Computed values

Sc-Pd-Zn compound ScPdZn3 in Pm-3m, no. 221 / DFT (r2SCAN) / zz component of the Sc electric-field-gradient tensor in its principal axis system 2.75 ×10²¹ V/m² / quadrupole asymmetry parameter for scandium 0.00 / magnitude of C_Q(Sc) 14.6 MHz / highest ν_NQR(Sc) 3.14 MHz